Ge1 Rh5 in C2/m, no. 12, ε<sub>biax</sub> = -1.5% in the (001) plane
functional: PBEsol
average volume per atom: 13 Å³/atom

Mn4 Ru1 Zr5 in P4/mmm, no. 123
functional: SevenNet-0 (machine-learned potential)
average volume per atom: 17 Å³/atom

Ag2 Ga3 Sr1 in P6/mmm, no. 191
functional: PET-OMAD-S (machine-learned potential)
average volume per atom: 20 Å³/atom

Hf1 Pd5 in Cmmm, no. 65
functional: MACE-MPA-0 (machine-learned potential)
average volume per atom: 16 Å³/atom